First-principles data

| crystal | space group | system | functional | remark | result |
|---|---|---|---|---|---|
| MgSn2As2 | R-3m | - | HSE06 | - | lowest ω_opt(Γ) (< 0 if imaginary) 65.32 1/cm |
| FeGa2 | Fddd | - | r2SCAN | - | conduction-band effective mass 4.50 m_e |
| CsNaBi2Ti4O12 | Amm2 | -0.5% biaxial strain in the (001) plane | r2SCAN | doubtful | conduction-band effective mass 0.79 m_e |
| PuSi3 | P4/mmm | - | r2SCAN | - | magnetic moment per atom 0.00 Bohr magnetons per atom |